molybdenum(VI) oxide in Pc, no. 7 by r²SCAN and r²SCAN+rVV10 (remark: signs depend on the cell's orientation) => ionic contribution to the Pockels coefficient r11 -27.2 pm/V, ionic contribution to the Pockels coefficient r42 22.8 pm/V, ionic contribution to the Pockels coefficient r33 20.8 pm/V, ionic contribution to the Pockels coefficient r23 14.4 pm/V, ionic contribution to the Pockels coefficient r13 -7.85 pm/V, ionic contribution to the Pockels coefficient r31 5.69 pm/V
cadmium pyroborate in P1̄, no. 2 by r2SCAN => phonon contribution to the Helmholtz free energy (T = 50 K) 92 meV/atom, phonon contribution to the Helmholtz free energy (T = 100 K) 90 meV/atom, phonon contribution to the Helmholtz free energy (T = 200 K) 80 meV/atom, phonon contribution to the Helmholtz free energy (T = 298 K) 64 meV/atom, phonon contribution to the Helmholtz free energy (T = 600 K) -18 meV/atom, phonon contribution to the Helmholtz free energy (T = 1000 K) -178 meV/atom
Tl6SCl4 in P4/mnc by r²SCAN+rVV10 => average self-force constant of Tl 33 N/m, average self-force constant of S 72 N/m, average self-force constant of Cl 26 N/m
CaW₂O₆ in C2/m, no. 12, 600 K by r²SCAN+U => upper cut-off frequency enclosing 50% of the integrated spectral thermal conductivity κ(ω) 63 cm⁻¹, upper cut-off frequency enclosing 90% of the integrated spectral thermal conductivity κ(ω) 263 cm⁻¹